Task: estimate the r2SCAN result for SnTaSb (Fddd, orthorhombic).
Answer: permittivity at 633 nm (ε1) 12 and permittivity at 633 nm (ε2) 25